Simulation summary

- InGa5Te3Se3, neutral Se-on-Te antisite (site 1 of 3) in a sheet, 36-atom cell: DFT-HSE06 electron affinity 3.39 eV
- Sc6RuBi2 (P-62m), neutral Bi vacancy, 27 atoms per supercell, pure elements as reference: DFT-HSE06 (remark: doubtful: it includes the strain energy of another functional's geometry) E_f 3.34 eV
- Zr2Ti3Ge4 (P21/c), (010) surface, 6.9 Å film: DFT-PBEsol surface formation energy 2.31 J m-2
- CaPtGa (P-6m2), neutral Pt-on-Ga antisite defect, 36 atoms per supercell, pure elements as reference: r²SCAN+SOC E_f 0.16 eV
- Ge2Bi2STe4 (R3m): DD-r²SCANH theoretical width of the largest electronic gap close to E_F 0.856 eV, theoretical ε(lowest unoccupied) − ε(highest occupied) 0.856 eV
- AlAsO4 (P21): DFT (LDA) conduction-band effective mass 0.55 m_0
- FrTl2Cl3 (I4/mmm), neutral Fr vacancy, 30 atoms per supercell, pure elements as reference: DFT (LDA) (remark: doubtful: it includes the strain energy of another functional's geometry) E_f 4.76 eV
- Mg2Cd3Se5 (I-4m2), As-on-Se substitution (site 1 of 3), site fraction 1/25: mBEEF (remark: doubtful: it includes the strain energy of another functional's geometry) energy of substitution 2.38 eV
- PdCu(10-10) (R-3m), 9.3 Å slab: DFT-PBEsol surface formation energy 1.92 J m-2
- ZrAsS (Immm), (100) surface, 3.6 Å film: MS0 work function φ 3.86 eV
- Co3Zn(11-20) (P-6m2), 7.5 Å slab: DFT-PBEsol (remark: doubtful) spin polarization near the Fermi level -67.72 %
- Ta8Nb5 (P-1): vdW-DF2 electronic density of states near the Fermi level (within about 0.4 eV) 1.329 states/eV per atom